PET-MAD-S 1.6 (machine-learned potential) predicts that HfTaNbN3 in I4mm (remark: without LO-TO splitting) has a highest Γ-point phonon frequency of 569 cm-1. PET-OMAD-S (machine-learned potential) gives Pt5AlP in P4/mmm (remark: without LO-TO splitting) a highest Γ-point phonon frequency of 358 cm-1. PET-OMAD-S (machine-learned potential) predicts that cristobalite-type BAsO4 in I-4 (remark: without LO-TO splitting) has a highest Γ-point phonon frequency of 917 cm-1. GFN1-xTB (tight binding) gives B1 TiC ((110)-plane biaxial strain: +1.6%, cell clamped out of plane) (remark: without LO-TO splitting) a highest Γ-point phonon frequency of 357 cm-1. PET-OMAD-S (machine-learned potential) predicts that half-Heusler ScPdSb in F-43m (remark: without LO-TO splitting) has a highest Γ-point phonon frequency of 215 cm-1. SevenNet-0 (machine-learned potential) predicts that TiTaCu2 in P-6m2 (remark: without LO-TO splitting) has a highest Γ-point phonon frequency of 216 cm-1. PBE predicts that rock-salt HfC in Fm-3m (remark: without LO-TO splitting) has a highest Γ-point phonon frequency of 427 cm-1. PBEsol predicts that LiGaSi in F-43m (remark: without LO-TO splitting) has a highest Γ-point phonon frequency of 358 cm-1. PET-OMAD-S (machine-learned potential) gives VZn3 in Pm-3m (at p = 2 GPa) (remark: without LO-TO splitting) a highest Γ-point phonon frequency of 282 cm-1. PBEsol predicts that B2 YIr in Pm-3m (remark: without LO-TO splitting) has a highest Γ-point phonon frequency of 150 cm-1. PBEsol predicts that WRu2Pt in Fm-3m (remark: without LO-TO splitting) has a highest Γ-point phonon frequency of 183 cm-1. PBEsol predicts that half-Heusler LuNiSb in F-43m (remark: without LO-TO splitting) has a highest Γ-point phonon frequency of 196 cm-1.